Computed values

potassium yttrium sulfide (KYS₂) (R-3m, No. 166), (11-20) surface plane, slab thickness = 6.1 Å; GGA-PBE; ⟨d_NN⟩: 2.783 Å; z_max − z_min of the slab's atomic positions: 4.526 Å; separation of the closest pair of atoms: 2.593 Å
ruthenium nickel silicide (RuNiSi₄) (P4/mmm, No. 123), Au-on-Ru substitution, 1/4 substitution; PET-MAD-S 1.6 (machine-learned potential); energy of substitution: 1.63 eV
nickel copper oxide (NiCuO₄) (Imma, No. 74); CHGNet 0.3.0 (machine-learned potential); isotropic shear modulus μ (Hill approximation): 30.51 GPa; E_Hill: 78.62 GPa; VRH Poisson's ratio: 0.288; polycrystalline P-wave velocity: 4.737 km s⁻¹; transverse sound velocity v_t of the polycrystalline aggregate: 2.584 km s⁻¹; Debye temperature Θ_D from the average sound velocity: 382.6 K
W₃MoS₄Se₄ (Pm, No. 6); r2SCANh; calculated maximum bandgap in the neighbourhood of the Fermi energy: 1.333 eV; calculated E_LUMO − E_HOMO: 1.333 eV
beta-Si₃N₄, (0001) surface plane, slab thickness = 7.3 Å; DFT-LDA (remark: doubtful: it includes the strain energy of another functional's geometry); E_surf: 3.10 J m-2 [measured: Si3N4 (phase not stated): mean surface energy 1.8 J/m² (powder, clean, not oxidised)]
Ni-Fe compound NiFe (Fmmm, No. 69), Cu-on-Ni substitution (next to 7 Fe and 5 Ni), dopant: Cu, 25%; GGA-PBEsol; D(E) averaged from about 0.4 eV below to about 0.4 eV above E_F: 0.870 states/eV per atom; spin polarization around the Fermi energy: -35.69 %; net spin magnetic moment per cell: 11.88 Bohr magnetons; largest single-site spin moment (m_max): 2.586 Bohr magnetons
SiGe (Pmma, No. 51); DFT-LDA; volume per atom: 20.9 A^3/atom
MgO (Fm-3m), (110) surface, 10.4 Å film; GGA-PBEsol; electron affinity χ: 2.56 eV [measured: MgO (Fm-3m): electron affinity 0.85 eV]
sodium silver chloride (Na₂Ag₃Cl₅) (C2/m, No. 12), (010) surface plane, slab thickness = 5.9 Å; r2SCAN meta-GGA; electron affinity χ: 2.98 eV
indium scandium aluminum oxide (InScAl₂O₆) (P2₁/c, No. 14); r2SCAN+rVV10; formation energy: -2.93 eV atom⁻¹
rocksalt LuS (Fm-3m, No. 225), Y-on-Lu substitution, 1/16 substitution; r2SCAN meta-GGA; D(E) averaged from about 0.4 eV below to about 0.4 eV above E_F: 0.390 states/eV per atom
Ta-Nb-Cr compound Ta₃NbCr₈ (P3m1, No. 156); GGA-PBEsol; calculated electronic band gap: 0.00 eV
Hf2S3Se (P3m1), neutral S interstitial, 24-atom cell; r2SCAN+D3(BJ); largest host-atom relaxation distance: 1.038 Å
scandium vanadium germanide (ScVGe₂) (Pmn2₁, No. 31), (100) surface plane, slab thickness = 3.7 Å; TPSS; calculated electronic band gap: 0.00 eV
PtCu3 (Pm-3m), (111) surface, 10.8 Å film; r2SCAN meta-GGA; E_surf: 1.63 J m-2
Ti-Ru-Ag-Al compound TiRuAgAl (F-43m, No. 216); GGA-PBE; D(E) averaged from about 0.2 eV below to about 0.2 eV above E_F: 0.751 states/eV per atom; mean carrier speed at the Fermi energy: 3.645 10⁵ m/s